Calculated properties

Ta3VMo (C2/m) was studied in r2SCAN, where its net moment equals 0.00 μB/atom.
Within r2SCAN+rVV10, C18H17N3 (P-1) is found to have a distance to the next valence band of 0.17 eV.